{"formula": "NbPd9Cu2", "sg": "P4/mmm", "xc": "r2SCAN", "remark": "metallic, and in good metals electrons carry most of the heat", "bulk-to-shear modulus ratio": 3.01, "longitudinal speed of sound [km s⁻¹]": 4.87, "shear-wave speed cs [km s⁻¹]": 2.34, "average sound velocity [km s⁻¹]": 2.63, "θD [K]": 320, "minimum phonon thermal conductivity [W/mK]": 0.89}
{"formula": "CuMg30AlO32", "sg": "P4/mmm", "xc": "r2SCAN", "density-of-states mass of conduction electrons [mₑ]": 0.38, "effective conduction band density of states (300 K) [cm^-3]": 5.9e+18, "spacing of the two lowest CBs [eV]": 2.24, "m*_DOS,h [mₑ]": 15, "effective density of states in the valence band at 300 K [cm^-3]": 1.5e+21, "energy separation between the two highest valence bands [eV]": 0.60}